compound  symmetry  system  method  remark  result  measured
monoclinic BaWN3 (010)  C2/m, No. 12  7.7 Å thin film  r²SCAN  -  CBM depth below vacuum 1.75 eV  -
Ti2Nb2C3N  R-3m  (11-20) surface, 6.2 Å film  GGA-PBEsol  -  specific surface energy 3.40 J m-2  -
triclinic Pb7S2Te5  P-1, No. 2  Na atom occupying a Pb lattice site (next to 6 Te), 1/14 substitution  r²SCAN  -  substitutional energy -0.46 eV  -
orthorhombic MgTbNi  Cmcm, No. 63  -  HSEsol  -  total magnetic moment per atom 2.13 μB per atom  -
tetragonal MnPtNi2N  P4/mmm, No. 123  vanadium atom occupying a Mn lattice site, 1/8 substitution  r²SCAN  -  substitutional energy -0.57 eV  -
InGa2Te3  Cm  sheet, 1 layer  HSEsol+SOC  -  calculated smallest valence-to-conduction band gap at the same k-point 1.970 eV  -
trigonal HfSn2Se6  P-31m, No. 162  freestanding sheet, 3-layer-thick film  LDA  -  valence band maximum below the vacuum level 6.19 eV  -
Sc2ZrAl5  I4/mmm  (100) surface, 6.1 Å film  r2SCAN+D3(BJ)-ATM+SOC  doubtful: it includes the strain energy of another functional's geometry  specific surface energy 1.63 J m-2  -
Nb4B2SnS  P-6m2  -  LDA  -  density of states N(E) averaged over approximately EF ± 0.2 eV 0.401 states/eV per atom  -
tetragonal Pd7CuP2 (100)  I4/mmm, No. 139  7.8 Å thin film  r²SCAN  -  mean distance to the closest neighbouring atom 2.407 Å; separation of the film's two opposite outermost atomic planes 5.901 Å; shortest interatomic distance d_min 2.299 Å  -
Ti3MoCo2  -  (101)-oriented slab, roughly 9 Å in thickness, corresponding to a {310} face of the cubic parent  PBEsol+DMFT  -  largest lasting magnetic moment of any d shell in the paramagnetic regime 0.306 μB; maximum short-time (τ = 0) d-shell moment 1.783 μB; mass enhancement m*/m 1.306  -
BaRhPtIn2  P4/nmm  neutral Rh vacancy, 30-atom cell  r²SCAN  -  mean outward relaxation of the nearest neighbours around the defect -0.075 Å; maximum host-atom displacement 0.113 Å  -
monoclinic InGa2Al5As8  Cm, No. 8  B atom occupying an Al lattice site (site 1 of 5), 1/10 substitution  r2SCAN+D3(BJ)-ATM  -  substitutional energy 2.33 eV  -
triclinic Sn3Ge3Se5Te  P1, No. 1  neutral Sn vacancy (next to 5 Se and 1 Te), 36-atom supercell, referenced to the pure elements  r²SCAN  -  defect formation enthalpy ΔHf 0.77 eV  -
Ti2Pt2InSb  I-42d  neutral Pt vacancy, 24-atom cell  HLE16  -  calculated ε(lowest unoccupied) − ε(highest occupied) 0.179 eV  -
tetragonal NbAu2Zn3 (101)  P4/mmm, No. 123  8.3 Å thin film  r²SCAN  doubtful  density of states N(E) averaged over approximately EF ± 0.2 eV 0.468 states/eV per atom  -
Au6GeBi2  P-3  Mg substituting for Bi, 1 in 6  GGA-PBEsol  -  substitutional energy -1.00 eV  -
triclinic PbSnSTe  P-1, No. 2  neutral H at an interstitial site, 32-atom supercell, referenced to the pure elements  GGA-PBEsol  doubtful  defect formation enthalpy ΔHf 0.92 eV  -
orthorhombic NiSe2 (001)  -  3.6 Å thin film  HSE06  doubtful  calculated electronic band gap 0.87 eV  -
tetragonal Pt (110)  I4/mmm, No. 139  11.9 Å thin film  GGA-PBEsol  -  specific surface energy 1.71 J m-2  Pt (Fm-3m): mean surface energy = 2.28 J/m² (polycrystal)
orthorhombic Ti4GaN2  Cmcm, No. 63  Cd atom occupying a Ga lattice site, 1/6 substitution  SevenNet-0 (machine-learned potential)  -  substitutional energy 1.55 eV  -
orthorhombic V5Au  Cmmm, No. 65  neutral Au vacancy, 24-atom supercell  GGA-PBEsol  -  density of states N(E) averaged over approximately EF ± 0.4 eV 1.136 states/eV per atom  -
monoclinic In5NP2As2  Cm, No. 8  neutral In vacancy (site 3 of 5), 30-atom supercell  r²SCAN  -  net magnetic moment of the simulation cell (spin only) 0.926 μB; highest spin magnetic moment among all atomic sites 0.099 μB  -
tetragonal Ir3Zn  I4/mmm, No. 139  -  SOGGA  -  density of states N(E) averaged over approximately EF ± 0.4 eV 0.639 states/eV per atom  -
orthorhombic Au8CuIn2 (001)  Immm, No. 71  5.9 Å thin film  HSE06  doubtful: it includes the strain energy of another functional's geometry  specific surface energy 0.78 J m-2  -
orthorhombic Ca2PdZn7  C222, No. 21  -  SOGGA  doubtful  density of states N(E) averaged over approximately EF ± 0.4 eV 0.395 states/eV per atom  -
orthorhombic Cu6AlAg  Cmmm, No. 65  -  vdW-DF3-opt1  -  calculated electronic band gap 0.00 eV  -
rhombohedral CoNiCu2  R3m, No. 160  -  GGA-PBEsol  -  min. optical phonon freq. at Γ (imag. as negative) 94.92 cm⁻¹  -
monoclinic SrP4  P21/c, No. 14  neutral P vacancy (3-fold site), 30-atom supercell  HSE06  -  calculated largest energy gap near the Fermi level 1.034 eV; calculated ε(lowest unoccupied) − ε(highest occupied) 1.034 eV; net magnetic moment of the simulation cell (spin only) 1 μB; highest spin magnetic moment among all atomic sites 0.236 μB  -
monoclinic CdSr3CaO5  Cm, No. 8  -  r²SCAN  -  average volume per atom 15.7 Å³/atom  -
tetragonal TiTaWAl (110)  P4mm, No. 99  6.9 Å thin film  MS-PBEl  doubtful: it includes the strain energy of another functional's geometry  specific surface energy 2.43 J m-2  -
rhombohedral Na2TaBiO6  R3, No. 146  Ge atom occupying a Bi lattice site, 1/4 substitution  BLYP  doubtful: the result may have an error that comes from the set-up or the analysis  calculated largest energy gap near the Fermi level 1.028 eV  -